compound  symmetry  case  theory  remark  result
BaY₂O₄ (barium yttrium oxide)  Fd3̄m, cubic  -  HSE06  -  formation enthalpy -3.5 eV/atom
YNb₂Ru₃  P4/mmm, tetragonal  -  SOGGA  -  density of states N(E) averaged over approximately E_F ± 0.4 eV 0.857 states/eV per atom
TiAuGa  F-43m  -  PBEsol  -  volume per atom 18 Å^3/atom
WSe₃ (tungsten triselenide)  Pm3̄m, cubic  -  r2SCAN  -  volume per atom 30 Å^3/atom
Sr2ZnCuO4  Amm2  -  r2SCAN  -  calculated density 5.617 g/cm^3; mean nearest-neighbour distance 2.113 angstrom; cell length a 5.705 angstrom; lattice parameter b 3.332 angstrom; cell length c 11.45 angstrom; mean interatomic distance between zinc and its 4 nearest neighbouring atoms 1.960 angstrom
InGaAsP  P4̄m2, tetragonal  uniaxial [001] strain of +1.5%, laterally clamped  PBEsol  without LO-TO splitting  maximum zone-center phonon frequency (no LO-TO splitting) 335 cm^-1
2H-copper aluminum dioxide  -  -  HSE06  -  theoretical band-gap energy 3.5 eV
GaAlNAs  R3m, rhombohedral  -  PBEsol  -  cell length a 3.499 angstrom; cell length c 18.09 angstrom; calculated density 4.822 g/cm^3; mean nearest-neighbour distance 2.085 angstrom; distance from gallium to the closest atom in its first coordination shell 1.973 angstrom; maximum first-shell bond length around gallium 1.973 angstrom
VAl  Cmcm, orthorhombic  -  PET-MAD-S 1.6 (machine-learned potential)  -  volume per atom 14 Å^3/atom
Ca₂TiGeO₆  Fm3̄m, cubic  -  HSE06  -  m_e* 1.36 m₀
MoTa₂W₃  Cmm2, orthorhombic  -  optPBE-vdW  -  density of states N(E) averaged over approximately E_F ± 0.2 eV 0.540 states/eV per atom
BaV₂PdO₈  P3̄, trigonal  +1% (112̄0) biaxial strain  DD-RSH-CAM  -  theoretical direct gap E_g,dir 4.548 eV